When neutral molybdenum on the tellurium site (MoTe) (site 2 of 4) in TaMo$_{3}$S$_{4}$Te$_{4}$ in Pm (24-atom host supercell) is calculated with r²SCAN+rVV10, the density of states within about 0.4 eV of the Fermi energy is 0.159 states/eV per atom.

We ran PBEsol on substitutional vanadium on the chromium site in MgCrPd$_{6}$ in Pmmm (substitution level 1/4) and found that its density of states within about 0.4 eV of the Fermi energy is 0.941 states/eV per atom, its spin polarisation in the vicinity of the Fermi level is 6.14 % and its largest single-site spin moment (m$_{max}$) is 2.765 μB.

We ran r2SCAN on substitutional lead on the aluminum site (PbAl) in Ti$_{3}$ZnAl$_{2}$ in P4/mmm (substitution level 1/18) and found that its density of states within about 0.4 eV of the Fermi energy is 0.831 states/eV per atom.

We ran LAK on substitutional ruthenium on the vanadium site (Ru$_\text{V}$) in paramontroseite vanadium(IV) oxide in Pnma (25% Ru-doped) and found that its density of states within about 0.4 eV of the Fermi energy is 0.387 states/eV per atom, its spin polarisation in the vicinity of the Fermi level is 43.84 %, its net spin magnetic moment per cell is 3.867 μB and its largest single-site spin moment (m$_{max}$) is 1.158 μB.

When Y$_{3}$ScAl$_{4}$ in Im$\bar{3}$m is calculated with HSE06, the density of states within about 0.4 eV of the Fermi energy is 0.305 states/eV per atom and the YAl–ScAl mixing energy (Pm$\bar{3}$m endmembers as reference) is 25.21 meV/atom.

When MgZr$_{2}$As$_{2}$ in P4/mbm is calculated with PBEsol, the density of states within about 0.4 eV of the Fermi energy is 0.557 states/eV per atom.

When Pd$_{7}$Ag$_{5}$ in Pmm2 is calculated with r2SCAN, the density of states within about 0.4 eV of the Fermi energy is 0.757 states/eV per atom.

When Ag$_{5}$Cu$_{4}$ in C2/m is calculated with HISS, the density of states within about 0.4 eV of the Fermi energy is 0.231 states/eV per atom.

When substitutional bismuth on the nickel site (BiNi) in PdNiGe in P4/nmm (substitution level 1/8) is calculated with r2SCAN, the density of states within about 0.4 eV of the Fermi energy is 0.450 states/eV per atom.

We ran AM05 on substitutional zinc on the tantalum site (ZnTa) in D022 tantalum trialuminide (substitution level 1/9) and found that its density of states within about 0.4 eV of the Fermi energy is 0.245 states/eV per atom.

We ran r2SCAN on Sc$_{4}$C$_{2}$SbP in P$\bar{6}$m2 and found that its density of states within about 0.4 eV of the Fermi energy is 0.217 states/eV per atom.

We ran HSEsol on neutral titanium on the molybdenum site (Ti$_\text{Mo}$) (next to 8 Mo) in Ti$_{2}$VMo$_{5}$ in I4/mmm (32-atom host supercell) and found that its density of states within about 0.4 eV of the Fermi energy is 0.963 states/eV per atom.

We ran OFR2 on substitutional silver on the copper site (AgCu) (13-fold site) in TaCu$_{3}$ in P4/mmm (substitution level 1/24) and found that its density of states within about 0.4 eV of the Fermi energy is 0.599 states/eV per atom.

We ran r²SCAN+SOC on Sc$_{6}$CrTe$_{2}$ in P$\bar{6}$2m and found that its density of states within about 0.4 eV of the Fermi energy is 0.727 states/eV per atom.

We ran BLYP on AgAu4In in C2 and found that its density of states within about 0.4 eV of the Fermi energy is 0.299 states/eV per atom.

When Y$_{6}$NiSiGe in P$\bar{6}$ is calculated with OFR2, the density of states within about 0.4 eV of the Fermi energy is 1.244 states/eV per atom and the Y$_{6}$NiSi$_{2}$–Y$_{6}$NiGe$_{2}$ mixing energy (P$\bar{6}$2m endmembers as reference) is -0.346 meV/atom.

When NbSnS$_{2}$Se$_{2}$ in P$\bar{3}$m1 is calculated with HISS, the density of states within about 0.4 eV of the Fermi energy is 0.241 states/eV per atom.

We ran vdW-DF2 on substitutional iron on the ruthenium site (FeRu) in Ca$_{2}$RuNiGe$_{2}$ in P$\bar{4}$m2 (substitution level 1/4) and found that its density of states within about 0.4 eV of the Fermi energy is 0.669 states/eV per atom, its spin polarisation in the vicinity of the Fermi level is 1.99 %, its net spin magnetic moment per cell is 2.082 μB and its largest single-site spin moment (m$_{max}$) is 2.123 μB.

We ran MS1 on a neutral Ru vacancy (site 1 of 2) in Ru2Pt5AgAl7 in Cm (45-atom cell) and found that its density of states within about 0.4 eV of the Fermi energy is 0.534 states/eV per atom.

When Ti$_{4}$RuIr$_{7}$Al$_{4}$ in Amm2 (middle dopant–dopant configuration) is calculated with r2SCAN, the density of states within about 0.4 eV of the Fermi energy is 0.275 states/eV per atom and the pair association energy (negative favors association) is -0.022 eV.

When substitutional sulfur on the carbon site (SC) in tetragonal yttrium dicarbide (3.12% S-doped) is calculated with r²SCAN+SOC, the density of states within about 0.4 eV of the Fermi energy is 0.252 states/eV per atom.

We ran LDA on substitutional nitrogen on the oxygen site (NO) (site 2 of 3) in Ti$_{8}$CO$_{4}$ in P$\bar{4}$m2 (substitution level 1/8) and found that its density of states within about 0.4 eV of the Fermi energy is 0.677 states/eV per atom.

We ran HSEsol on neutral gallium on the carbon site (GaC) in Hf$_{3}$GaC$_{2}$ in P6$_{3}$/mmc (36-atom host supercell) and found that its density of states within about 0.4 eV of the Fermi energy is 0.237 states/eV per atom.

When Y2ZrN3 in I4/mmm is calculated with r²SCAN+D3(BJ)-ATM, the density of states within about 0.4 eV of the Fermi energy is 0.183 states/eV per atom.

We ran r²SCAN-L on TiNbMo2 in P4/mmm and found that its density of states within about 0.4 eV of the Fermi energy is 1.204 states/eV per atom.

When substitutional arsenic on the silicon site (AsSi) in La$_{3}$FeAl$_{3}$Si$_{2}$ in P31m (substitution level 1/6) is calculated with r2SCAN, the density of states within about 0.4 eV of the Fermi energy is 0.485 states/eV per atom.

We ran rSCAN on As substituting for Si in Mg2LaSi2 in I4/mmm (4.17% As) and found that its density of states within about 0.4 eV of the Fermi energy is 0.393 states/eV per atom.

When substitutional bismuth on the tin site (BiSn) (site 3 of 4) in Sn$_{4}$Ge$_{11}$Si in P3m1 (substitution level 1/12) is calculated with r2SCAN, the density of states within about 0.4 eV of the Fermi energy is 0.175 states/eV per atom.

When Nb in Im-3m is calculated with HSE06, the density of states within about 0.4 eV of the Fermi energy is 1.232 states/eV per atom.

We ran PBEsol on substitutional yttrium on the tin site (YSn) in Cu$_{3}$Sn in P6$_{3}$/mmc (substitution level 1/6) and found that its density of states within about 0.4 eV of the Fermi energy is 0.300 states/eV per atom.

We ran BEEF-vdW on Pt$_{3}$In$_{2}$ in P6$_{3}$/mmc (remark: doubtful) and found that its density of states within about 0.4 eV of the Fermi energy is 0.223 states/eV per atom.

We ran r²SCAN+rVV10 on TiMo2Mn in F-43m and found that its density of states within about 0.4 eV of the Fermi energy is 0.691 states/eV per atom.